{"compound": "amorphous SiO2 with 4.1 OH/nm²", "system": "band of the O-H stretch of hydrogen-bonded OH bonded to Hf and Si (one mode per cell) at the reacting site before the step O-H* + O-HfBr3* → (O)2HfBr2* + HBr (earlier: HfBr4 binds at O-H and loses Br as HBr), cell area 1.5 nm²", "method": "PBEsol", "remark": "not checked against measurements; one small patch, and a learned potential made the glass; rough, from few k-points", "infrared intensity per cell, sum of the two in-plane polarizations [km/mol]": 2100}
{"compound": "Si", "system": "pair made of an Au substitutional and a Ga substitutional (Au(Si)–Ga(Si)), q = -1, S = 1/2, approximate Cs symmetry", "method": "r²SCAN on HSE06 geometries", "total spin population on the Au atoms [electrons]": 0.17, "total spin population on the Ga atoms [electrons]": 0.01, "total spin population on the Si atoms [electrons]": 0.81}
{"compound": "bare m-ZrO2(-111) surface", "system": "ordered monolayer of the thiol C12H23F3S (R-SH → RS* + H*, R = 12,12,12-trifluorododecyl, H* on a surface anion), areal density 2.25 nm⁻², 1-molecule supercell", "method": "rev-vdW-DF2", "remark": "this kind of calculation missed its lab check; such changes were mostly too negative", "work function shift ΔΦ on coating (vacuum-level step, excluding band bending) [eV]": -0.34}
{"compound": "V_O + F near the interface of a-Hf0.5Zr0.5O2 on a-SiO2", "system": "a-Hf0.5Zr0.5O2 side of interface 1, d = 0.3 Å", "method": "HISS", "remark": "one site in one model; a metastable level in HSE06; includes a wider rearrangement of the stack; its depth differs with its charge; the same calculation in HSE06 missed its lab check", "ε(0/-1) − E_VBM, a-Hf0.5Zr0.5O2 [eV]": 3.95}
{"compound": "gas-phase ion-pair formation e⁻ + SbCl2(NEt2) → SbCl(NEt2)⁺ + Cl⁻ + e⁻", "method": "PBE0-D3(BJ)//ωB97X-D3(BJ)", "remark": "not checked against measurements", "thermodynamic energy threshold E_thr at 0 K [eV]": 6.58}
{"compound": "the reaction CF* → C* + F* on Ru(0001) precovered with 5.9 I per nm²", "system": "1.02 nm² cell", "method": "r²SCAN+rVV10//rev-vdW-DF2", "remark": "the same calculation in rev-vdW-DF2 missed its lab check on clean surfaces' barriers", "activation energy from the adsorbed reactant [eV]": 1.11, "reverse activation barrier from the separately adsorbed products [eV]": 1.38, "transition-state energy relative to that on the clean surface, both referenced to the gas phase [eV]": 0.63}
{"compound": "BeTe", "space_group": "F-43m", "system": "fully relaxed (111)[1-10] shear deformation", "method": "r2SCAN", "remark": "not checked against measurements", "engineering shear strain at peak shear stress [%]": 38.5}
{"compound": "gaseous LaCl3(py)", "system": "name: trichloro(pyridine)lanthanum", "method": "ωB97M-V//ωB97X-D3(BJ)", "remark": "not checked against measurements", "ionisation energy (vertical) [eV]": 10.53, "adiabatic IE [eV]": 9.40, "vertical EA [eV]": 0.80, "adiabatic electron affinity [eV]": 1.43, "anion VDE [eV]": 1.83}
{"compound": "dissociation of adsorbed cyclo[CH2CH2CH2CH2CH2CH2] into cyclo[CH2CH2CH2CH2CH2CH]* and H* on Rh(100)", "method": "optB88-vdW//rev-vdW-DF2", "remark": "not checked against measurements", "ΔE of reaction with adsorbates at infinite separation [eV]": 0.04}
{"compound": "amorphous In-Zn mixed oxide with a molar In-to-Zn ratio of 1:2", "system": "O atom (bonded to 1 In and 3 Zn; 3.43 Å from the defect) at interstitial H (charge -1; as a hydroxyl; nearest metals Zn at 2.5 Å, Zn at 2.7 Å, In at 2.8 Å, Zn at 2.8 Å and In at 3.1 Å)", "method": "HSE06 on r²SCAN geometries", "remark": "such values missed their lab check; a learned potential made the glass; it may ionize in a larger cell; metals trap two of the electrons, and in HSE06 such forms are almost never as stable as charge +1; includes a lasting rearrangement of the glass", "C_Q(¹⁷O) [MHz]": -1.31}
{"compound": "amorphous In-Ga mixed oxide with a molar In-to-Ga ratio of 3:1", "system": "O atom (bonded to 3 In and 1 Ga; 3.41 Å from the defect) at interstitial H (charge +1; as a hydroxyl; nearest metals Ga at 2.4 Å, In at 2.6 Å, In at 2.7 Å, In at 3.4 Å and In at 3.6 Å)", "method": "r2SCAN", "remark": "such values missed their lab check; a learned potential made the glass", "C_Q(¹⁷O) [MHz]": -1.64, "electric field gradient asymmetry parameter": 0.78}
{"compound": "α-PdCl2 (110) surface", "system": "top Pd atom (originally bonded to 4 Cl) carrying 1 OH (the surface has 1 Cl fewer), 1.55 nm² surface cell", "method": "r²SCAN+rVV10", "q_Bader(Pd) [e]": 0.76, "summed ligand Bader charge [e]": -0.41, "outward shift of the Pd atom [angstrom]": -0.05, "shortest Pd-surface bond distance, d_min [angstrom]": 2.31, "residual coordination number of the Pd atom to the surface": 3}
{"compound": "gas-phase dissociative electron attachment e⁻ + VCl3(NEt2) → VCl3 + NEt2⁻", "method": "ωB97M-V//ωB97X-D3(BJ)", "remark": "not checked against measurements", "thermodynamic energy threshold E_thr at 0 K [eV]": 1.90}
{"compound": "vacuum-separated Hf0.5Zr0.5O2 (100) slab containing 6 cation planes and constructed from the non-centrosymmetric orthorhombic structure (space group Pca2_1)", "system": "spontaneous polarization along c, alternate-plane Hf/Zr ordering, 1×2 surface cell, unterminated, 1 Be_Hf and 1 V_O in a 51 Å² cell, dopants in the central cation layers", "method": "r²SCAN on r²SCAN+rVV10 geometries", "remark": "not checked against measurements; the doped film is only metastable; includes a rearrangement of a face; its sign can depend on which middle layer the dopants took", "change in vacuum level difference upon doping (initially higher-E_vac face minus initially lower-E_vac face) [eV]": 0.61}
{"compound": "TiC", "space_group": "Fm-3m", "system": "Cr on Ti's site, rich limits set by the pure elements or spontaneous vacancies, ignoring other compounds", "method": "r2SCAN", "remark": "not checked against measurements", "Cr impurity formation energy in the Ti-rich limit, referenced to bulk Cr [eV]": 1.17, "Cr impurity formation energy in the C-rich limit, referenced to bulk Cr [eV]": 0.37}
{"compound": "monoclinic HfO2", "system": "pair made of a W-on-Hf substitution and a vacant O site (W(Hf)–Va(O)), charge +1, spin 1/2, on the O site with 4 Hf at a mean 2.20 Å, about C1 symmetry, nucleus: Hf with 6 O at 2.03 to 2.25 Å, 3.38 Å from the atom with the most spin", "method": "HSE06", "integrated spin magnetization in the atom's Voronoi volume [electrons]": -0.018, "p-projected spin magnetization within the atom's PAW sphere [electrons]": -0.001, "d contribution to the site's PAW-sphere spin magnetisation [electrons]": -0.007}
{"compound": "layered hexagonal phase of AlN containing magnesium at 16.7% and zirconium at 16.7% of the cation sites, constrained to stay flat", "system": "in-plane cell vectors of the wurtzite phase's (0001) plane scaled by -1% biaxial strain, one special quasi-random Al32Mg8Zr8N48 cell", "method": "HSE06 on r²SCAN+rVV10 geometries", "remark": "not checked against measurements", "highest occupied level with respect to that of the wurtzite film, using the anions for alignment [eV]": 0.89, "energy of the lowest unoccupied state measured from the wurtzite film's, with the anions as the common reference [eV]": -0.64}
{"compound": "(0001)-oriented β-Si3N4 covered by NH2 and NH species at respective areal densities of 6.0 and 6.0 per nm²", "system": "etch step (*N)2(*NH)SiH + HCl(g) → (*N)2(*NH)SiCl + H2(g) (HCl replacing H), 1.50 nm² surface cell", "method": "r²SCAN+rVV10", "remark": "not checked against measurements", "ΔE (separated reactants → separated products) [eV]": -1.05, "reaction energy from separated reactants to adsorbed products [eV]": -1.11, "desorption energy of the gas-phase product [eV]": 0.06}
{"compound": "InAl3P4", "space_group": "P-43m", "system": "Na-on-Al substitution (Na(Al)), atomically ordered alloy", "method": "DD-RSH-CAM", "lowest stable defect charge state [e]": -2}
{"compound": "the reaction CH2CCC* → CHCCC* + H* on Sc/Si-terminated ScSi(010) (axes c < a < b)", "method": "rev-vdW-DF2", "remark": "this method missed its lab check", "activation energy from the adsorbed reactant [eV]": 1.08}
{"compound": "surface reaction CH2CCH2* → CH2CCH* + H* over η2-CuAl(001) (Al/Cu termination, b < c < a setting)", "method": "harmonic transition-state theory on r²SCAN+rVV10//rev-vdW-DF2", "remark": "the same calculation in rev-vdW-DF2 missed its lab check on barriers", "log10 k_fwd (s⁻¹) at 200 °C": -4.5, "log10 k_fwd (s⁻¹) at 300 °C": -1.4, "log10 k_fwd (s⁻¹) at 400 °C": 0.8, "log10 of the reverse reaction rate per site in s⁻¹ at unit coverages and 300 °C": 5.1, "log10 γ at 300 °C, γ = reaction probability per gas-surface collision": 0.0}
{"compound": "C-on-N substitution near the Si3N4/polar GaN interfaces", "system": "distance from interface 2 6.0 Å, within GaN, (000-1) N-face in contact with Si3N4", "method": "r2SCAN", "remark": "one site in one model; shallow levels aren't counted", "charge state stable throughout the band gap of GaN [e]": -1}
{"compound": "WC", "space_group": "P-6m2", "system": "Sb-on-C substitution (Sb(C))", "method": "PBEsol on r²SCAN geometries", "remark": "not checked against measurements", "dissolution energy of Sb with bulk Sb and diamond as reference states [eV]": 8.65}
{"compound": "reactant-side complex (gas-phase protolysis, TaI5 + CH3SH → Ta(CH3S)I4 + HI)", "system": "2S+1 = 1", "method": "PW6B95-D3(BJ)//ωB97X-D3(BJ)", "remark": "not checked against measurements", "H − H(separated reactants) at 298 K [kJ mol⁻¹]": -77.4}
{"compound": "W2N", "space_group": "I4_1/amd", "system": "interstitial Ni (Ni(i)) diffusion", "method": "r2SCAN", "Q_Bader(Ni), lowest-energy state [e]": -0.88, "Ni magnetic moment in the lowest-energy configuration [μ_B]": 0, "ΔV_rel (ground state) [Å³]": 15.3, "closest Ni-W contact in the lowest-energy structure [angstrom]": 2.21}
{"compound": "AlAs", "system": "pair made of a Si-on-Al substitution and a Si-on-Al substitution (Si(Al)–Si(Al)), charge 0, atom: Si with 3 As at 2.40 Å and 3 Al at 2.94 to 2.96 Å, part of the defect", "method": "r²SCAN ΔSCF", "remark": "such values missed their lab check; one k-point can split like atoms by about 0.3 eV; the frozen core may make Si's shifts 10 to 20% too large", "initial-state contribution to the Si 2p core-level shift relative to substitutional Si on the Al site in charge state +1 [eV]": -1.61}
{"compound": "hydrolytic cleavage of the Si-O bond in aqueous Si(CH3)(OH)2-OSiH3 (a cluster representing a low-k OSG dielectric)", "system": "etchant at 1 mol/L, no additional explicit waters, associative path", "method": "DLPNO-CCSD(T)/CBS//B3LYP-D4 plus ωB97M-V/SMD solvation", "remark": "this method missed its lab check", "ΔG_RC relative to isolated reactants (T = 25 °C) [kJ mol⁻¹]": 9.2, "Gibbs free energy of the first transition state (Si-O bond formation) relative to the separated reactants at 25 °C [kJ mol⁻¹]": 126.2, "Gibbs free energy change for forming the intermediate adduct from the separated reactants at 25 °C [kJ mol⁻¹]": 119.8, "Gibbs energy of the Si–O cleavage/H-transfer transition state TS2 at 25 °C relative to the reactants at infinite separation [kJ mol⁻¹]": 159.6, "product-complex free energy at 25 °C, referenced to the free reactants [kJ mol⁻¹]": 32.2}
{"compound": "adsorbate-free Nb(110) surface", "system": "ordered monolayer of the amine C8H19N (R-NH2 → RNH2*, R = octyl), areal density 4.34 nm⁻², 1-molecule supercell", "method": "optB88-vdW on rev-vdW-DF2 geometries", "remark": "not checked against measurements; noisy by about 0.05 eV", "bare-surface work function Φ_0 [eV]": 4.71}
{"compound": "amorphous In-Zn oxide (In:Zn = 2:1)", "system": "In atom (neighbours O at 2.03, 2.08, 2.14 and 2.51 Å; H at 1.78 Å; nearest metal Zn at 2.94 Å; 1.78 Å from the defect) at an O vacancy holding one H (charge +1; as H on metal; the missing O was bonded to 3 In; nearest metals In at 2.0 Å, In at 2.3 Å, In at 3.4 Å, In at 3.6 Å and In at 3.8 Å)", "method": "LAK ΔSCF on r²SCAN geometries", "remark": "not checked against measurements; a learned potential made the glass; without the cell's charged background, about 0.2 eV higher per unit of positive charge", "In 3d core-level shift (CLS) from the mean In binding energy in the pristine film [eV]": 0.30}
{"compound": "amorphous Al2O3 with an amorphous ZrO2 overlayer", "system": "O atom (bonded to 3 Zr at 2.04 to 2.23 Å; 2.0 Å from the defect's centre; 1.0 Å into the amorphous ZrO2 from the interface) at an O vacancy (charge +2; 1.8 Å into the amorphous ZrO2 from the interface) in a stack", "method": "r²SCAN ΔSCF on HSE06 geometries", "remark": "atoms' shifts narrowly missed their lab check; one small model of the interface; includes a wider rearrangement of the stack", "core-level shift (CLS) of O 1s from its mean binding energy inside the pristine (defect-free) amorphous ZrO2 [eV]": 0.68}
{"compound": "amorphous In-Zn mixed oxide with a molar In-to-Zn ratio of 1:5", "system": "Zn atom (bonded to 4 O; 2.99 Å from the defect) at interstitial H (charge -1; as H on metal; nearest metals In at 1.8 Å, Zn at 1.8 Å, Zn at 2.8 Å, Zn at 2.9 Å and Zn at 3.0 Å)", "method": "r2SCAN", "remark": "such values missed their lab check; a learned potential made the glass; usually not the lowest form at this charge", "QCC C_Q for Zn-67 [MHz]": 18.9, "electric field gradient asymmetry parameter": 0.56}
{"compound": "InAs", "system": "Mn-on-In substitution (Mn(In)), q = -1, S = 5/2, without phonon–carrier scattering, n_def = 1×10²⁰ cm⁻³", "method": "HSE06 (partly with r²SCAN force constants) + T-matrix and Boltzmann transport", "remark": "the same calculation in r2SCAN missed its lab check on dopants that give free carriers; the defect's scattering is probably a little low; leaves out scattering by the defect's spin or reorientation; the change in the bonds probably reaches beyond the atoms calculated", "κ_L (300 K, boundary MFP 20 nm) [W/mK]": 3.13, "κ_L (300 K, boundary MFP 100 nm) [W/mK]": 6.72, "κ_L (300 K, boundary MFP 1000 nm) [W/mK]": 13.5}